Compound & Case & Functional & Remark & Result \\
\hline
TiN(111), with a full layer of O in the places of the next N, and H on one O in three, carrying the product of O-H* + Ru(acac)2(CO)2 → O-Ru(acac)(CO)2* + Hacac & reaction Ru(acac)(CO)2* + H2 → RuH(CO)2* + Hacac, surface cell area 1.62 nm², p = 10 Pa & transition-state theory on optB88-vdW//r²SCAN+rVV10 & not checked against measurements; the precursor's own reaction is doubtful & Arrhenius activation energy at 250 °C, relative to the adsorbed state 1.12 eV; log10(k/s⁻¹) from the adsorbed state at 250 °C -0.6; log10 of the rate constant of the reverse reaction in s⁻¹ at 250 °C 9.4; log10 of the fraction of impinging molecules that react at 250 °C -13.4 \\
amorphous HfO$_{2}$ with 6.7 OH/nm² & ZrCl4 adsorbed on a full inhibitor layer of aniline (bound by aniline + OH* → C6H6N* + H2O; 4.2 per nm²), less one molecule per cell,, 1.19 nm² periodic slab model & HSE06-D3(BJ)//r²SCAN+rVV10 & not checked against measurements; includes a rearrangement of the surface; one patch of a glass that a learned potential made & molecular adsorption energy (negative if bound) -1.95 eV \\
amorphous SiO$_{2}$ with 4.1 × 10¹⁴ F atoms/cm² & reaction F* + MoOCl4 → MoOFCl4* (bound by one of its O in the place of that F), 1.45 nm² periodic slab model & r²SCAN+rVV10 & one patch of a glass that a learned potential made; the slab has a lower form & d$_{TS}$(Mo–F) of the bond formed in the reaction 2.26 Å; d$_{TS}$(O–Si) of the bond formed in the reaction 1.96 Å; d$_{TS}$(F–Si) of the bond cleaved in the reaction 1.70 Å; lower bound on the imaginary frequency along the reaction coordinate at the transition state 45 cm^-1 \\
(110)-oriented W with a (2×1) superstructure of O in threefold hollows (one O per two surface W atoms) & reaction [C6H6N]* + HfCl4 → Cl* + [C6H6N]HfCl3 at a full inhibitor layer of aniline (bound by aniline → C6H6N* + ½ H2; 3.5 per nm²), 1.70 nm² periodic slab model & optB88-vdW//r²SCAN+rVV10 & not checked against measurements; from a constrained structure, not a true saddle; the top may be a constrained point on the way into the layer & ΔE$_{TS}$ (vs. separated reactants) 1.04 eV \\